First-principles data

* trigonal BaGeIrO6 (P-31c), (11-24) surface plane: r²SCAN ionization potential (IP) 5.5 eV
* monoclinic NbO4Zr (C2/c): r²SCAN magnetic moment 0.0 μ_B/atom
* tetragonal CuFe2O4 (I41/amd): r2SCAN+U density ρ 5.36 g cm⁻³, energy above the convex hull of competing phases 103 meV per atom, electronic density of states at the Fermi level N(E_F) 0.05 per eV per atom [measured: CuFe2O4 (spinel, I41/amd): density 5.35 g/cm³ (slow-cooled)]
* orthorhombic Au2InLaO4 (Pbcn): r²SCAN density ρ 8.72 g cm⁻³, energy above the convex hull of competing phases 116 meV per atom, E_coh per atom 4.79 eV atom⁻¹
* monoclinic Ba4Bi4CuIn (P21/c): r²SCAN E_f -0.9 eV atom⁻¹
* orthorhombic AsBa2FO4 (Pnnm): r²SCAN E_f -2.8 eV atom⁻¹
* cubic Co6TaZn (Fm-3m), double counting: fixed, bands: pbesol, kelvin: 600: PBEsol+DMFT at 600 K with a fixed double counting smaller of the magnetic-ion shares of the valence and conduction band edge states in DMFT, taken as 0 when no gap exists or a wide band sets it 0.00 %
* monoclinic Co2IrSn (P21/m): r²SCAN calculated band gap E_g 0.0 eV
* Mg4In2O6(O2) (Cm): r²SCAN cell volume per atom 11 A^3/atom
* orthorhombic B3Ni5 (Pnma): r²SCAN density ρ 7.89 g cm⁻³, energy above the convex hull of competing phases 20 meV per atom, E_coh per atom 5.50 eV atom⁻¹, electronic density of states at the Fermi level N(E_F) 0.51 per eV per atom
* orthorhombic Cu5Ga3 (Pmm2): PBEsol magnetic moment 0.0 μ_B/atom
* tetragonal CuFeMnRuTi2 (P4/nmm): r²SCAN max. atomic moment 3.48 Bohr magnetons, saturation magnetisation μ_0M_s 0.00 T, absolute DOS spin polarization at E_F 0.00 %, magnetic energy difference ΔE = E_other − E_FM (lowest-energy other order) -115 meV per magnetic atom
* trigonal Ag3O3Sb (P-3): r2SCAN+rVV10 magnetic moment 0.0 μ_B/atom
* cubic boron sulfide (B2S3) (I213), (100) surface plane: r²SCAN E_surf 0.1 J m-2
* monoclinic Co2Sc2Se5 (Cm): r2SCAN+rVV10 density ρ 4.94 g cm⁻³, energy above the convex hull of competing phases 35 meV per atom, E_coh per atom 4.74 eV atom⁻¹
* triclinic Cr2O12Si5 (P1): r2SCAN+U magnetic moment 0.0 μ_B/atom
* Cs10Bi8Cu4S19 (R3m): r2SCANh cell volume per atom 32 A^3/atom
* hexagonal CrGa6Ti11 (P-62m): r²SCAN shear modulus 52 GPa, elastic modulus 135 GPa
* cubic Nb3Pd (Pm-3n), (110) surface plane: r²SCAN E_surf 2.6 J m-2
* orthorhombic lithium iron phosphate (LiFePO4) (Pnma): r2SCAN+U density ρ 3.60 g cm⁻³, energy above the convex hull of competing phases -14 meV per atom [measured: density 3.6 g/cm³ (triphylite)]
* monoclinic Ni3Pd11Sb2 (C2/m), (10-2) surface plane: r²SCAN E_surf 1.5 J m-2
* trigonal Cd3KLiLu3Mn2S13Tl3Zn (P3m1): HSE06 calculated minimum direct energy gap 2.21 eV
* tetragonal Pt4Si (P-421c): r²SCAN magnetic moment 0.0 μ_B/atom
* ZrMo2O8 (C2/c): HSE06 calculated band gap E_g 4.3 eV
* orthorhombic IrOsTi3 (Cmcm): r²SCAN bulk modulus B_0 217 GPa
* rutile cobalt(II) fluoride: r2SCAN+U calculated minimum direct energy gap 3.87 eV
* monoclinic HfNiS3 (C2/m): r2SCAN+rVV10 cell volume per atom 20 A^3/atom
* CsRbAg2(NO3)2F2 (P-6m2): r²SCAN shear modulus 6 GPa, elastic modulus 18 GPa
* orthorhombic Ge2SiSr2 (Cmcm): r²SCAN cell volume per atom 26 A^3/atom
* fcc iridium (Fm-3m): r²SCAN magnetic moment 0.0 μ_B/atom
* In2AlAsP2 (P2): r2SCAN+rVV10 calculated minimum direct energy gap 0.78 eV
* trigonal GeIrO6Sr (P312): HSE06 calculated minimum direct energy gap 1.85 eV